{"compound": "the gas-phase dissociation RhCp(C2Me2)⁻ → RhCp⁻ + MeC≡CMe", "system": "C2Me2: 2-butyne", "method": "ωB97M-V//ωB97X-D3(BJ)", "remark": "not checked against measurements", "ΔE_diss(0 K) [eV]": 2.49}